When a Zn atom (bonded to 4 O; 3.69 Å from the defect) at an O vacancy (charge +2; the missing O was bonded to 1 In, 1 Ga and 1 Zn; nearest metals In at 2.1 Å, Zn at 2.2 Å, Ga at 2.4 Å, Zn at 2.9 Å and Zn at 3.0 Å) in am-InGaZnO<sub>4</sub> is calculated with DFT (r2SCAN) (remark: such values missed their lab check; a learned potential made the glass; the sign means little, as η is near 1), the quadrupole coupling C_Q of ⁶⁷Zn is 10.6 MHz and the field-gradient asymmetry η is 0.93.